FePt2Ni (#47) (ε_[001] = +2.4%, uniaxial) was studied in DFT (PBEsol), where its longest Fe bond length in the first coordination shell equals 2.757 Å and its average Poisson strain equals -0.752 %.
Within DFT (PBEsol), MoFeNi2 (Pmmm) (+3% biaxial strain in the (001) plane) is found to have a longest Fe bond length in the first coordination shell of 2.619 Å and a lattice strain perpendicular to the (001) planes of -1.718 %.
Within DFT (PBE), MnFeGa2F10 (#12) ((001) in-plane biaxial strain of -3%) is found to have a longest Fe bond length in the first coordination shell of 1.925 Å and a lattice strain perpendicular to the (001) planes of 2.929 %.
Fe2Co2PtNi (#38) ((010) in-plane biaxial strain of +1.2%) was studied in DFT (PBEsol), where its longest Fe bond length in the first coordination shell equals 2.577 Å and its lattice strain perpendicular to the (010) planes equals -1.487 %.
Within DFT (PBE), FeCo7 (#69) is found to have a longest Fe bond length in the first coordination shell of 2.527 Å.
Within DFT (PBEsol), AuFeTe2 (#8) (ε_[100] = +4.5%, uniaxial) is found to have a longest Fe bond length in the first coordination shell of 2.558 Å and an average Poisson strain of -1.903 %.
Within DFT (PBEsol), MnFeCoNi5 (#25) ((001) in-plane biaxial strain of +2.4%) is found to have a longest Fe bond length in the first coordination shell of 2.536 Å and a lattice strain perpendicular to the (001) planes of -2.867 %.
Within DFT (PBEsol), Fe4Ni (Fmmm) (+2% biaxial strain in the (001) plane) is found to have a longest Fe bond length in the first coordination shell of 2.461 Å and a lattice strain perpendicular to the (001) planes of -1.560 %.
Within DFT (PBEsol), FePtNi2 (Pmma) (+2.4% uniaxial strain along [100]) is found to have a longest Fe bond length in the first coordination shell of 2.771 Å and an average Poisson strain of -0.747 %.
MgFeF4 (#65) (ε_[001] = -1.5%, uniaxial) was studied in DFT (PBEsol), where its longest Fe bond length in the first coordination shell equals 2.083 Å and its average Poisson strain equals 0.507 %.
westerveldite (FeAs) (at p = 20 GPa) was studied in DFT (PBE), where its longest Fe bond length in the first coordination shell equals 2.407 Å and its relative volume variation equals -10.02 %.
Within DFT (PBE), FePdB2 (#38) ((001) in-plane biaxial strain of -1.2%) is found to have a longest Fe bond length in the first coordination shell of 2.199 Å and a lattice strain perpendicular to the (001) planes of 1.849 %.
Within DFT (PBE), Fe2CoPd2Ni (Amm2) (+3% uniaxial strain along [010]) is found to have a longest Fe bond length in the first coordination shell of 2.717 Å and an average Poisson strain of -1.103 %.
BaFe2S3 (#63) was studied in DFT (PBE) (remark: doubtful), where its longest Fe bond length in the first coordination shell equals 2.175 Å.
Within DFT (PBEsol), FeCoAs2 (#31) ((001) in-plane biaxial strain of +1.2%) is found to have a longest Fe bond length in the first coordination shell of 2.870 Å and a lattice strain perpendicular to the (001) planes of -1.058 %.
Within DFT (PBEsol), FePtNi6 (#63) ((010) in-plane biaxial strain of -0.75%) is found to have a longest Fe bond length in the first coordination shell of 2.504 Å and a lattice strain perpendicular to the (010) planes of 0.610 %.
FeNiB (#46) ((001) in-plane biaxial strain of +1.2%) was studied in DFT (PBEsol), where its longest Fe bond length in the first coordination shell equals 2.730 Å and its lattice strain perpendicular to the (001) planes equals -1.102 %.
Within DFT (PBE), MnFe3 (#12) ((001) in-plane biaxial strain of +2%) (remark: doubtful) is found to have a longest Fe bond length in the first coordination shell of 2.567 Å and a lattice strain perpendicular to the (001) planes of -1.011 %.
Within DFT (PBE), ScFeRh (#74) ((001) in-plane biaxial strain of +1.5%) is found to have a longest Fe bond length in the first coordination shell of 2.541 Å and a lattice strain perpendicular to the (001) planes of -1.563 %.
Within DFT (PBE), MnFePt2 (Pmmm) (-0.8% uniaxial strain along [010]) is found to have a longest Fe bond length in the first coordination shell of 2.787 Å and an average Poisson strain of 0.297 %.
Lu2FeCoC2 (Pmmm) was studied in DFT (PBEsol), where its longest Fe bond length in the first coordination shell equals 1.802 Å.
Fe5Co3 (#12) ((001) in-plane biaxial strain of -2.4%) was studied in DFT (PBEsol), where its longest Fe bond length in the first coordination shell equals 2.449 Å and its lattice strain perpendicular to the (001) planes equals 2.008 %.
Within DFT (PBE), Fe8Co5Pd3 (Cmm2) (+1.5% biaxial strain in the (001) plane) is found to have a longest Fe bond length in the first coordination shell of 3.039 Å and a lattice strain perpendicular to the (001) planes of -1.375 %.
Fe3Co2 (#69) ((100) in-plane biaxial strain of -2%) was studied in DFT (PBEsol), where its longest Fe bond length in the first coordination shell equals 2.430 Å and its lattice strain perpendicular to the (100) planes equals 2.835 %.